First-principles data

Compound & Space group & System & Functional & Mean transverse strain [%] \\
\hline
HfPd8 & I4/mmm & +1% uniaxial strain along [001] & DFT (r2SCAN) & -0.407 \\